{"formula": "InNa7O4", "sg": "#10", "xc": "PBE", "mean bond length between the Na site and its 2 nearest neighbours [Å]": 2.215}